Simulation summary

r2SCAN+rVV10 gives InP(110) slab, initially bare, with H surface coverage of 10.9 atoms per square nanometre (cell area 1.47 nm²) (remark: a rebuilt layer, which a real surface needn't reach; from a provisional projection) an average H–P ICOHP of added H bonded to 1 P of -6.54 eV and a mean ICOBI per H–P bond, added H with 1 P neighbors of 0.96.